Calculated properties

formula; symmetry; method; result
Ba2Rh5B4; Fmmm; DFT (r2SCAN); "abs(CQ) for B 0.536 MHz; highest zero-field quadrupole resonance frequency of the B nuclei 0.282 MHz"
strontium lanthanum palladium germanide SrLaPd5Ge2; P4/mmm, No. 123; DFT (r2SCAN); "Sr 4d partial density of states at the Fermi level per eV per Sr atom 0.33; La 5d partial density of states at the Fermi level per eV per La atom 1.02; La 4f partial density of states at the Fermi level per eV per La atom 0.085; Pd 4d partial density of states at the Fermi level per eV per Pd atom 0.31; Ge 4s partial density of states at the Fermi level per eV per Ge atom 0.057; Ge 4p partial density of states at the Fermi level per eV per Ge atom 0.71"